DFT results

According to PBEsol ΔSCF on r2SCAN+rVV10 geometries, a surface Hf atom (bonded to 6 O and H; 0.8 Å below the adsorbate-free surface's top heavy atom; one of 2 alike) beside reacted trisilylamine (split into SiH3 (on O) and H6NSi2 (on Hf)) on clean (-111)-oriented monoclinic HfO<sub>2</sub> surface (θ = 0.76 nm⁻²) (remark: its lab check passed, but had no case like this; its calibration, in a metal, may not carry over; other products may be lower; less sure for a transition metal in a compound) has a Hf 4f7/2 BE (vs. E<sub>vac</sub> of the adsorbate-free surface, one-point calibration to experiment) of 21.10 eV.